{"formula": "H/Si(100)-(2×1) with H-Si-Si-H dimers", "case": "etch step (*Si)2(*SiH)Si• + CF4(g) → (*Si)2(*SiH)SiF + CF3(g) (the dangling bond taking F from CF4), cell area 1.18 nm²", "xc": "transition-state theory on HSE06-D3(BJ)//r2SCAN+rVV10 with a ωB97M-V cluster correction", "remark": "r2SCAN+rVV10 missed its lab check on barriers; semilocal DFT tends to lower or remove radicals' barriers", "log10(r/s⁻¹) for barrier crossing per vacant site from the gas at 1 Torr and 25 °C": -22.5, "log10(r/s⁻¹) for barrier crossing per vacant site from the gas at 1 Torr and 250 °C": -11.3, "log10(r/s⁻¹) for barrier crossing per vacant site from the gas at 1 Torr and 600 °C": -5.1, "log10 of the rate constant in s⁻¹ for passage from the adsorbed state through the TS at 25 °C": -14.5, "log10 of the rate constant in s⁻¹ for passage from the adsorbed state through the TS at 250 °C": -2.7}
{"formula": "a-SiO₂ carrying 1.4 free OH nm⁻²", "case": "ligand transfer O* + COCl2 → O-COCl* + Cl*, which hands Cl to a top Si atom (originally bonded to 4 O), 1.45 nm² supercell", "xc": "transition-state theory on ωB97M-V//r2SCAN+rVV10", "remark": "not checked against measurements; one patch of a glass that a learned potential made; the site is in a strained three-membered ring; the surface is metastable, as it has a lower form", "log10(rate/s⁻¹) per free site, from the gas at 1 Torr and 150 °C": -13.6, "log10(rate/s⁻¹) per free site, from the gas at 1 Torr and 250 °C": -10.9, "log10(rate/s⁻¹) per free site, from the gas at 1 Torr and 350 °C": -9.0, "lg(k/s⁻¹) at 150 °C, reactant already adsorbed": -8.1, "lg(k/s⁻¹) at 250 °C, reactant already adsorbed": -4.2, "lg(k/s⁻¹) at 350 °C, reactant already adsorbed": -1.6}